DFT results

Q: What does PBEsol give for Ta self-diffusion along the Σ7 (321)[-111] symmetric tilt grain boundary in bcc Ta (remark: the same calculation in r2SCAN missed its lab check)?
A: The diffusion barrier of the Ta vacancy along [-111] is 1.00 eV and the diffusion barrier of the Ta vacancy along [1-45] is 1.19 eV.